Computed values

[PBE+D3(BJ)] monoclinic HfSn2SSe5 [No. 8]: formation energy = -0.68 eV/atom
[PBE] Ga6AlInP8 [Pm]: formation energy = -0.41 eV/atom
[rVV10] YScInN3 [Imm2] (remark: doubtful: it includes the strain energy of another functional's geometry): formation energy = -1.17 eV/atom
[SevenNet-0 (machine-learned potential)] monoclinic ordered Sn1.5GeSi0.5N4 [No. 6]: formation energy = -0.04 eV/atom
[r²SCAN] rhombohedral PbSnSSe [No. 160] (remark: doubtful: it includes the strain energy of another functional's geometry): formation energy = -0.55 eV/atom
[MACE-MPA-0 (machine-learned potential)] orthorhombic PdPt2Ni [No. 47]: formation energy = -0.05 eV/atom
[SevenNet-0 (machine-learned potential)] trigonal ordered Ge0.5SiSn0.5C [No. 156]: formation energy = 0.43 eV/atom
[PBEsol] hexagonal HgSbTe2 [No. 187] (remark: doubtful: it includes the strain energy of another functional's geometry): formation energy = 0.12 eV/atom
[PBE] SnGeO4 [I41md] (remark: doubtful: it includes the strain energy of another functional's geometry): formation energy = -1.57 eV/atom
[PBEsol] trigonal Si3CGe2 [No. 156]: formation energy = 0.34 eV/atom
[PBE] monoclinic ordered GaP0.8As0.2 [No. 8]: formation energy = -0.40 eV/atom
[r²SCAN] monoclinic Ga2Al3InP4As2 [No. 8]: formation energy = -0.57 eV/atom
[PBEsol] monoclinic Al3AsP2O12 [No. 5]: formation energy = -2.45 eV/atom
[revPBE+D3(BJ)] Cd5HgS3Se3 [Pm]: formation energy = -0.54 eV/atom
[MACE-MPA-0 (machine-learned potential)] monoclinic HfTi2Nb3C3N3 [No. 8]: formation energy = -1.13 eV/atom
[PBEsol] trigonal ordered Al0.75Ga0.25As0.5Sb0.5 [No. 156]: formation energy = -0.21 eV/atom
[MACE-MPA-0 (machine-learned potential)] CoCu [P-3m1]: formation energy = 0.06 eV/atom
[PBE+D3(BJ)] monoclinic In3Se2S [No. 8]: formation energy = -0.52 eV/atom
[SevenNet-0 (machine-learned potential)] rhombohedral ScInGa2O6 [No. 146]: formation energy = -2.18 eV/atom
[PBEsol] Ag4AlGa3O8 [R-3m]: formation energy = -1.51 eV/atom
[LDA] monoclinic YSc4AlN6 [No. 8] (remark: doubtful: it includes the strain energy of another functional's geometry): formation energy = -2.29 eV/atom
[PBE+D3(BJ)] trigonal ordered Sn0.75Ge0.25SSe [No. 156], free-standing 2D crystal, 1L: formation energy = -0.28 eV/atom
[r²SCAN] quasi-skutterudite Ca3Rh4Sn13: formation energy = -0.49 eV/atom
[r²SCAN] tetragonal Th4O4SeS3 [No. 107]: formation energy = -3.33 eV/atom
[PBEsol] tetragonal Ti2CN [No. 123] (remark: doubtful: it includes the strain energy of another functional's geometry): formation energy = -1.46 eV/atom
[r²SCAN] Mg2Cu [Fddd]: formation energy = -0.10 eV/atom [measured: formation enthalpy -6.95 kcal/mol (298 K)]
[PET-MAD-S 1.6+D3(BJ) (machine-learned potential)] WSSe [Cm]: formation energy = -0.82 eV/atom
[PBE] rock-salt NbC: formation energy = -0.62 eV/atom [measured: formation enthalpy -33.7 kcal/mol, or -0.731 eV/atom (cubic face-centered)]
[PBEsol] hexagonal ordered ZrScIn0.5Ga0.5 [No. 187] (remark: doubtful: it includes the strain energy of another functional's geometry): formation energy = -0.32 eV/atom
[PBE] trigonal ordered Si0.5Sn0.5 [No. 156]: formation energy = 0.21 eV/atom
[rSCAN] monoclinic ordered In0.8Ga0.2Sb0.4As0.6 [No. 8] (remark: doubtful: it includes the strain energy of another functional's geometry): formation energy = -0.31 eV/atom
[MACE-MPA-0 (machine-learned potential)] orthorhombic TiMn2Sn [No. 40]: formation energy = -0.07 eV/atom